First-principles data

hydrogen interstitial at the coincident-site interface joining the tetragonal polymorph of MoSi₂(110) to the Ti-terminated TiN(111) face, most stable interstitial site, one solute atom per 0.71 nm², matched at 4:9 surface cells, rotated by 0.1°, TiN strained by 0.9% and 0.6% / r2SCAN (remark: not checked against measurements; an idealized interface, with no sites tried inside the TiN) / segregation energy from an interstitial site in bulk MoSi2 (negative if bound): -1.39 eV